Calculated properties

unsupported 2-cation-layer (010) slab cleaved from ferroelectric o-Hf0.5Zr0.5O2 (Pca21), polar axis c, Hf and Zr in alternate planes, in-plane lattice relaxed, with areas as cut, bare / r2SCAN on r2SCAN+rVV10 geometries (remark: not checked against measurements; the film left that phase as it relaxed, and what it became depends on the search) / surface excess energy per unit area relative to the parent crystal, averaged over both sides: 1.685 J m⁻² / energy measured from that of the bulk P21/c monoclinic structure: 1451.8 meV per cation / absolute electrostatic potential energy difference between the vacuum regions on either side of the slab: 0.00 eV